Computed values

| compound | symmetry | functional | absorption cross section per particle volume (C_abs/V) for a small sphere immersed in water, 400 to 700 nm [μm²/μm³] | absorption cross section per particle volume (C_abs/V) for a small sphere immersed in water, 700 to 1350 nm [μm²/μm³] |
|---|---|---|---|---|
| Ca2Zn3Ga4Sn | P-4m2 | DFT-r2SCAN | 9.5 | 5.1 |
| Ni3CaB2 | P6/mmm | DFT-r2SCAN | 23 | 5.1 |